First-principles data

formula	symmetry	system	functional	incompressibility [GPa]	experimental value
nickel monoxide	#131	-	PBEsol	211	NiO (rocksalt, Fm-3m): bulk modulus 190 GPa
AgK2F5	#123	-	PET-MAD-S 1.6 (machine-learned potential)	24	-
GaLi2Rh	#11	-	PET-OMAD-S (machine-learned potential)	68	-
ZnMgO2	#156	1 + 1 superlattice	PET-OMat-S+D3(BJ) (machine-learned potential)	126	-
YLaC4	#123	1 + 1 superlattice	PET-OMat-S (machine-learned potential)	99	-
CdZnSe2	#160	1 + 1 superlattice	PBEsol	57	-
PdCuHf2	#99	1 + 1 superlattice	PET-OMAD-S (machine-learned potential)	135	-
Cs2CAs2	#12	-	PET-OMAD-S (machine-learned potential)	11	-
Cu2SrBaGe4	#38	1 + 1 superlattice	PET-MAD-S 1.6 (machine-learned potential)	64	-
CuCr3	#223	-	SevenNet-0 (machine-learned potential)	232	-
YLuBi2O8	P-1	2 + 2 superlattice	PBEsol	140	-
GaAlCd4Mg2	#12	2 + 2 superlattice	PET-OMAD-S (machine-learned potential)	53	-